Computed values

DFT-PBEsol predicts that BeCdO2 (space group I-42d) has a calculated direct band gap of 1.491 eV. vdW-DF2 predicts that V2Ir3Zn (space group #123) has a density of states within about 0.2 eV of the Fermi energy of 1.071 states/eV per atom. DFT-r2SCAN gives La2Co2SiGeP2 (space group #11) (magnetic ordering: ferromagnetic) (remark: doubtful) an average volume per atom of 19.4 Å³/atom. evGW0@r2SCAN gives Al2ClBr5 (space group #6) (remark: doubtful: differences from other cells or methods may come from unequal k-meshes, smearings or other settings) a calculated direct band gap of 7.486 eV. HSE06+D3 predicts that C10H9N3 (space group #2) (remark: doubtful) has an average electron effective mass of 5.64 m_e. DFT-r2SCAN gives PbPtO4 (space group P2/m) an average volume per atom of 12.4 Å³/atom. DFT-HSE06 predicts that SrCaSSe (space group #160) has a calculated direct band gap of 3.887 eV. DFT-PBEsol gives Ir5CoAl4 (space group P4/mmm) (-1% biaxial strain in the (001) plane) an average volume per atom of 13.1 Å³/atom. DFT-r2SCAN predicts that RhCo7 (space group #187) ((11-20) biaxial strain, ε = +1.2%) has a strain perpendicular to the (11-20) plane of -1.155 %. DFT-HSE06 predicts that hanawaltite (Hg7O3Cl2) ((001) biaxial strain, ε = -1%) (remark: without LO-TO splitting) has an ω_max(Γ) of 581 cm⁻¹. rVV10 predicts that XeC2O4F2 (space group #12) ((100) biaxial strain, ε = -3%) has a calculated bandgap energy of 3.03 eV. DFT-r2SCAN gives RbCu4Bi3 (space group P4/mmm) a ρ of 8.510 g/cc, an average nearest-neighbor distance ⟨dNN⟩ of 2.815 angstrom, an a of 3.742 angstrom, a cell parameter along the c axis of 13.47 angstrom and an avg. NN distance at the Cu site (9 neighbors) of 2.811 angstrom. PBEsol+SOC gives CrTe3Se8 (space group #164) a density of states within about 0.4 eV of the Fermi energy of 0.370 states/eV per atom, a maximum spin magnetic moment on a single atom of 2.640 Bohr magnetons and a largest single-atom μ_orb (magnitude) of 0.004 Bohr magnetons. PBE0 predicts that BaSr3O3 (space group #44) has a calculated direct band gap of 1.228 eV. PET-OMat-S (machine-learned potential) predicts that FePd2Au (space group #166) has a formation enthalpy of -0.07 eV/atom. DFT-r2SCAN gives HfZr3Pb2As2 (space group #156) an average volume per atom of 22.8 Å³/atom.